First-principles data

* KHgN3O6 [R3, rhombohedral]: DFT-PBEsol (remark: doubtful: two programs disagree under PBEsol) conduction-band effective mass 0.41 m₀
* CBrN [Pmmn, orthorhombic]: TASK conduction-band effective mass 1.08 m₀
* Cs2Ge2Se5 [P21/c]: DFT-HSE06 conduction-band effective mass 0.44 m₀
* BaCaSn2O6 [Amm2, orthorhombic]: DFT-r2SCAN conduction-band effective mass 0.22 m₀
* Sr3HfTiMnO9 [P3m1, trigonal], on the lattice of Ba3HfTiMnO9: mBJ (remark: doubtful) conduction-band effective mass 1.15 m₀
* lime (calcium oxide): HLE17 conduction-band effective mass 0.67 m₀ [measured: CaO (phase not stated): electron mass = 0.68 m_e (700 to 800 K, polaron, Hall mobility)]
* Sr3Ta2O8 [R-3m, rhombohedral], +2% uniaxial strain along [1-100], other dimensions held: DFT-PBEsol conduction-band effective mass 0.42 m₀
* NaSnAs [P63mc]: DFT-PBEsol (remark: doubtful: the gap is so narrow that the bands may be inverted) conduction-band effective mass 0.24 m₀
* Ge2In2S5 [P-3m1, trigonal]: OFR2 conduction-band effective mass 0.31 m₀
* FePb2C6P6 [P-3, trigonal]: HISS conduction-band effective mass 0.43 m₀
* HfZrSi4C6 [Cm, monoclinic]: DFT-PBEsol conduction-band effective mass 0.31 m₀
* SrLiSb [P63/mmc]: DFT-PBEsol conduction-band effective mass 0.35 m₀
* SiI3F [Pnma], at 4.5 GPa: rVV10 (remark: doubtful) conduction-band effective mass 0.64 m₀
* BiInCl6 [R-3]: BEEF-vdW conduction-band effective mass 0.89 m₀
* tribromofluoromethane [Pnma, orthorhombic], at 1.5 GPa: GLLB-SC (remark: doubtful) conduction-band effective mass 1.50 m₀
* Zn4O3S [I-42m], -0.8% uniaxial strain along [110]: DFT-r2SCAN conduction-band effective mass 0.18 m₀